Calculated properties

tetragonal Ga$_{3}$PAs$_{2}$ [I$\bar{4}$m2, tetragonal]; r2SCAN; density: 4.934 g/cm³; mean distance to the nearest neighbour: 2.413 Å; lattice constant a: 3.958 Å; lattice constant c: 16.76 Å; mean distance from the Ga site to its 4 nearest neighbours: 2.422 Å